Q: What does r²SCAN give for MnRhSn4 (I422)?
A: The logarithmic derivative of the magnetic moment with respect to volume is 0.87 and the modulus of hydrostatic compression is 84.9 GPa.